DFT results

MS1 run on Si2CGe in No. 12 (remark: doubtful: a label or description may not fit the structure that was computed) finished: density of states within about 0.2 eV of the Fermi level = 0.248 states/eV per atom